First-principles data

Q: What does SG4 give for Hf3As4 (hafnium arsenide) (I-43d)?
A: The density of states within about 0.4 eV of the Fermi energy is 0.210 states/eV per atom.

Task: estimate the HSE06+D3(BJ) result for 1T-WS2.
Answer: density of states within about 0.4 eV of the Fermi energy 0.300 states/eV per atom and maximum zone-centre vibrational frequency of the computational cell 417.7 cm^-1

Q: What does rVV10 give for MoS2 (molybdenum sulfide) (R-3m)?
A: The density of states within about 0.4 eV of the Fermi energy is 0.501 states/eV per atom and the maximum zone-centre vibrational frequency of the computational cell is 375.7 cm^-1.

Task: estimate the PBEsol result for intermetallic ZrOs (R-3m).
Answer: density of states within about 0.4 eV of the Fermi energy 0.235 states/eV per atom, shear modulus (VRH average) 106.2 GPa, VRH-averaged elastic modulus E 275.8 GPa, stiffness matrix element C11 364.9 GPa, stiffness matrix element C12 153.7 GPa and stiffness matrix element C13 163.7 GPa

Task: estimate the rVV10 result for HfNb2Te6 (hafnium niobium telluride) (P-31m).
Answer: density of states within about 0.4 eV of the Fermi energy 0.626 states/eV per atom, shear modulus (VRH average) 21.45 GPa, VRH-averaged elastic modulus E 53.28 GPa, maximum zone-centre vibrational frequency of the computational cell 217.6 cm^-1, mixing enthalpy with respect to P-3m1 HfTe2 and P-3m1 NbTe2 22.27 meV atom⁻¹ and Poisson's ratio (Hill) 0.242

Q: What does LDA give for Ga5AlPN5 (P3m1)?
A: The density of states within about 0.4 eV of the Fermi energy is 0.057 states/eV per atom.

Q: What does HSE06 give for Nb4VCrC2N4 (Cm)?
A: The density of states within about 0.4 eV of the Fermi energy is 0.260 states/eV per atom and the maximum zone-centre vibrational frequency of the computational cell is 700.3 cm^-1.

Task: estimate the r2SCAN+SOC result for ordered HgSi0.25Ge0.75Te (P3m1) (-2.25% biaxial strain parallel to (0001)).
Answer: density of states within about 0.4 eV of the Fermi energy 0.276 states/eV per atom and average in-plane stress (tensile positive) -0.749 GPa

Q: What does PBEsol give for intermetallic La2Ag4Zn3In (Amm2)?
A: The density of states within about 0.4 eV of the Fermi energy is 0.661 states/eV per atom and the maximum zone-centre vibrational frequency of the computational cell is 228.6 cm^-1.

Task: estimate the AM05 result for W2Al2S5O3 (P1).
Answer: density of states within about 0.4 eV of the Fermi energy 0.318 states/eV per atom and mixing enthalpy with respect to P21/c WAlO4 and P21/c WAlS4 103.8 meV atom⁻¹

Task: estimate the PBEsol result for ordered Mo0.5W0.5Pt4 (P4/m).
Answer: density of states within about 0.4 eV of the Fermi energy 0.858 states/eV per atom, shear modulus (VRH average) 127.2 GPa, VRH-averaged elastic modulus E 334.7 GPa, maximum zone-centre vibrational frequency of the computational cell 197.2 cm^-1, mixing enthalpy with respect to I4/m MoPt4 and I4/m WPt4 -0.130 meV atom⁻¹ and Poisson's ratio (Hill) 0.316

Q: What does r2SCAN+rVV10 give for intermetallic Mg3NiPd2 (P4/mmm)?
A: The density of states within about 0.4 eV of the Fermi energy is 0.356 states/eV per atom.

Task: estimate the HSEsol result for RhPt2Zn (C2/m).
Answer: density of states within about 0.4 eV of the Fermi energy 0.506 states/eV per atom

Q: What does HSE06 give for ordered Cu4Sn0.5Si0.5 (P4/m) (remark: doubtful)?
A: The density of states within about 0.4 eV of the Fermi energy is 0.191 states/eV per atom.

Q: What does LDA give for intermetallic BaIn2 (P63/mmc) (remark: doubtful)?
A: The density of states within about 0.4 eV of the Fermi energy is 0.145 states/eV per atom.

Q: What does SG4 give for Pd5Sn7 (I4mm)?
A: The density of states within about 0.4 eV of the Fermi energy is 0.382 states/eV per atom.

Task: estimate the MS-B86bl result for Rb3WS4 (rubidium tungsten sulfide) (I-43m).
Answer: density of states within about 0.4 eV of the Fermi energy 0.606 states/eV per atom

Task: estimate the r2SCAN+D3(BJ)-ATM result for ordered TiTa0.5Nb0.5Cu4 (C2/m).
Answer: density of states within about 0.4 eV of the Fermi energy 0.416 states/eV per atom and mixing enthalpy with respect to Immm TiNbCu4 and Immm TiTaCu4 0.303 meV atom⁻¹

Q: What does PBEsol give for TaV2C3 (tantalum vanadium carbide) (P4/nmm) (cell parameters taken from TaNb2C3)?
A: The density of states within about 0.4 eV of the Fermi energy is 0.627 states/eV per atom.

Task: estimate the r2SCAN+SOC result for intermetallic Al5Ga (C2).
Answer: density of states within about 0.4 eV of the Fermi energy 0.198 states/eV per atom

Q: What does MS-B86bl give for B2 CoAl?
A: The density of states within about 0.4 eV of the Fermi energy is 0.450 states/eV per atom.

Q: What does r2SCAN give for intermetallic HfTaPt10 (C2/m) (-2% biaxial strain parallel to (001))?
A: The density of states within about 0.4 eV of the Fermi energy is 0.691 states/eV per atom and the average in-plane stress (tensile positive) is -6.484 GPa.

Q: What does r2SCAN+rVV10 give for MgTi2O4 (Fd-3m)?
A: The density of states within about 0.4 eV of the Fermi energy is 0.588 states/eV per atom.

Q: What does r2SCAN+SOC give for TaPt6Si4 (tantalum platinum silicide) (P-6m2)?
A: The density of states within about 0.4 eV of the Fermi energy is 0.396 states/eV per atom.

Q: What does PBEsol give for intermetallic Ir6Zn3Al2Ga (Immm) ([001]–[010] shear strain: +3.6%)?
A: The density of states within about 0.4 eV of the Fermi energy is 0.313 states/eV per atom, the ΔE vs. the undeformed cell is 7.295 meV atom⁻¹ and the stress in shear is 4.833 GPa.

Task: estimate the PBEsol result for intermetallic PdCd3 (Fmmm).
Answer: density of states within about 0.4 eV of the Fermi energy 0.292 states/eV per atom and maximum zone-centre vibrational frequency of the computational cell 176.0 cm^-1

Task: estimate the SCAN result for ordered PtGe0.5Si0.5 (Pmn21).
Answer: density of states within about 0.4 eV of the Fermi energy 0.235 states/eV per atom

Q: What does HSE06 give for intermetallic Ni9Cu2Ag (C2/m)?
A: The density of states within about 0.4 eV of the Fermi energy is 0.249 states/eV per atom, the spin polarisation near the Fermi level is -9.13 % and the largest local spin magnetic moment μ_spin is 1.088 μB.

Task: estimate the LDA result for intermetallic IrRhIn2 (P4/mmm).
Answer: density of states within about 0.4 eV of the Fermi energy 0.442 states/eV per atom and mixing enthalpy with respect to Pm-3m RhIn and Pm-3m IrIn -9.541 meV atom⁻¹

Task: estimate the HSE06 result for Co4NbV3 (I4/mmm).
Answer: density of states within about 0.4 eV of the Fermi energy 0.855 states/eV per atom, maximum zone-centre vibrational frequency of the computational cell 327.9 cm^-1 and mixing enthalpy with respect to P4/mmm CoV and P4/mmm CoNb 32.58 meV atom⁻¹

Task: estimate the HSE06 result for TaGe2 (tantalum germanide) (P6222).
Answer: density of states within about 0.4 eV of the Fermi energy 0.263 states/eV per atom

Q: What does PBEsol give for Cu3MoN4 (Pmn21)?
A: The density of states within about 0.4 eV of the Fermi energy is 0.670 states/eV per atom, the shear modulus (VRH average) is 53.25 GPa, the VRH-averaged elastic modulus E is 143.4 GPa, the Poisson's ratio (Hill) is 0.347, the polycrystalline P-wave velocity is 5.900 km/s and the polycrystalline transverse sound velocity is 2.856 km/s.